Within r2SCAN, the neutral sulfur vacancy in hexagonal C2 S1 Si1 Ti4 (P-6m2, hexagonal) (32-atom supercell, elemental reference states) is found to have a defect formation energy of 3.7 eV.
monoclinic Br1 Fr2 N2(010) (C2/m, monoclinic) (9.9 Å thick film) was studied in PBEsol, where its surface energy equals 0.2 J/m².
Within LDA, tetragonal Sb1 Te1 U1(100) (P4/nmm, tetragonal) (10.6 Å thick film) is found to have a net moment of 0.9 μB per atom.
Arsenic on the germanium site in orthorhombic Ge1 Si1 (Pnnm, orthorhombic) (on 1 of 16 sublattice sites) was studied in HSE06, where its calculated widest gap near the Fermi level equals 0.991 eV and its calculated gap between filled and empty levels equals 0.000 eV. Experimentally, Si0.5Ge0.5 (alloy, amorphous) has an optical gap of 1.45 eV (film, hydrogenated a-Si,Ge:H, about 50 at.% Ge, glow discharge, Tauc plot).
Bi substituting for Pb in Cs2PbCrCl6 (I4/m) (1 in 4) was studied in optB88-vdW (remark: doubtful: it includes the strain energy of another functional's geometry), where its substitution energy equals 1.3 eV.
Within r2SCAN, rhombohedral Cs1 La1 Te2(11-20) (R-3m, rhombohedral) (9.4 Å thick film) is found to have an electron affinity of 2.4 eV.
Within rVV10, orthorhombic Mo2 S8 Sn1 V1 (Imm2, orthorhombic) is found to have a volume of 20 Å³ per atom.
trigonal Cu2 Se2 Sr1(11-20) (P-3m1, trigonal) (6.2 Å thick film) was studied in HSE06, where its surface energy equals 0.4 J/m².
An isolated sheet of monoclinic Mo3 Nb1 S8 (Cm, monoclinic) (number of layers: 2) was studied in r2SCAN, where its work function equals 6.1 eV.
monoclinic Nb1 Sb4 V1 (Cm, monoclinic) was studied in PBEsol (remark: without LO-TO splitting), where its top optical phonon equals 279 cm⁻¹.
An isolated sheet of monoclinic Ga1 In1 S1 Se1 (Cm, monoclinic) (1-layer) was studied in rev-vdW-DF2, where its mean electron mass equals 0.32 electron masses.
Fluorine on the nitrogen site (6-fold site) in hexagonal ditungsten trinitride (x_F = 4.17%) was studied in r²SCAN+D3(BJ), where its density of states within about 0.4 eV of the Fermi level equals 0.332 states/eV per atom.